Calculated properties

Nitrogen at the oxygen position (N$_{\mathrm{O}}$) in baddeleyite-type hafnium oxide (on the O site with 3 Hf neighbours at a mean 2.08 Å, net spin 1 μB at charge +6 and 0 μB at charge +5, in a metastable form at charge +5) was studied in HISS (remark: it has rearranged away from the named sites; an unsure charge correction; the host also self-traps holes; such barriers missed their lab check, and real ones can be far lower), where its classical capture barrier from the configuration-coordinate curves (hole capture at charge +5) equals 0.14 eV and its Marcus capture barrier (hole capture at charge +5) equals 0.14 eV.